DFT results

At the r2SCAN level, hcp Ru(10-10) on both sides of 6.9 N atoms per nm² (listed in order from bottom to top, close-packed rows aligned in plane) (remark: an idealized interface) shows a mean net atomic charge of interlayer N (Bader analysis) of -1.06 e and a d_min(N-Ru) of 1.99 angstrom.

According to r2SCAN, the N-decorated interface (8.2 N/nm²) between two Si-terminated fluorite CoSi2(111) crystals (bottom layer first, close-packed rows kept parallel, leads in twinned orientation) (remark: an idealized interface; a lower structure may exist) has a mean net atomic charge of interlayer N (Bader analysis) of -2.46 e, a d_min(N-Si) of 1.73 angstrom and a d_min(N-Co) of 3.01 angstrom.

According to r2SCAN, the CsCl-type RuAl(110) / about 10 Å of melt-quenched TaN / CsCl-type RuAl(110) junction (lowest total energy among 3 small samples, stack order bottom → top, close-packed rows aligned parallel) (remark: a learned potential made the glass) has a mean net atomic charge of interlayer N (Bader analysis) of -1.66 e and a mean net atomic charge of interlayer Ta (Bader analysis) of 1.80 e.

At the r2SCAN level, the L12 Al3Sc(111) / about 10 Å of melt-quenched TaN / L12 Al3Sc(111) junction (most stable of 3 small samples, bottom-up order, parallel close-packed rows, the two leads twinned) (remark: a learned potential made the glass; the film has reacted with the leads) shows a mean net atomic charge of interlayer N (Bader analysis) of -1.85 e and a mean net atomic charge of interlayer Ta (Bader analysis) of 1.40 e.

At the r2SCAN level, the L12 Al3Sc(111) / 8.1 N atoms per nm² / L12 Al3Sc(111) junction (listed from the bottom up, close-packed rows parallel, the two leads aligned) (remark: an idealized interface; a lower structure may exist) shows a mean net atomic charge of interlayer N (Bader analysis) of -2.57 e, a d_min(N-Al) of 1.99 angstrom and a d_min(N-Sc) of 2.21 angstrom.

At the r2SCAN level, the C54 TiSi2(001) / about 5 Å of melt-quenched TaN / C54 TiSi2(001) junction (the lowest in energy of 3 small samples, listed from the bottom up, close-packed rows parallel, with a the shortest axis and c the longest) (remark: a learned potential made the glass; the film is partly ordered; the film has reacted with the leads) shows a mean net atomic charge of interlayer N (Bader analysis) of -1.70 e and a mean net atomic charge of interlayer Ta (Bader analysis) of 1.66 e.

According to r2SCAN, the Rh-Rh contact between fcc (111) faces with interfacial N at 12.4 at/nm² (bottom layer first, close-packed rows kept parallel, leads in twinned orientation) (remark: an idealized interface) has a mean net atomic charge of interlayer N (Bader analysis) of -0.81 e and a d_min(N-Rh) of 1.91 angstrom.